First-principles data

Compound	Symmetry	Case	Functional	Remark	Result
monoclinic hafnium(IV) oxide	P2_1/c, No. 14	Ag interstitial (Ag_i), charge +2, spin 1/2, about Ci symmetry, nucleus: Hf with 7 O at 2.03 to 2.25 Å and 1 Ag at 2.59 Å, 2.59 Å from the atom with the most spin, mean of 2 alike	DD-PBE0 on HSE06 geometries	hardly checked against measurements for such a metal; the isotropic part lacks core polarization	¹⁷⁷Hf Fermi contact hyperfine interaction -9.04 MHz; axial part (A∥ − A_iso)/2 of the ¹⁷⁷Hf hyperfine tensor -0.58 MHz
unsupported (001) nanosheet comprising 6 cationic layers of orthorhombic Pca21-HfO2	-	Ps ∥ c, 1×2, 2 OH⁻ added on the face the polarization points toward and 2 H⁺ on the opposite face, 1 Nb for Hf with 1 N for O per 52 Å² cell, dopants in the first cation layer at the face the polarization points away from	r²SCAN+rVV10	not checked against measurements	Nb solution energy with monoclinic NbON as source and monoclinic HfO2 as sink -0.805 eV per Nb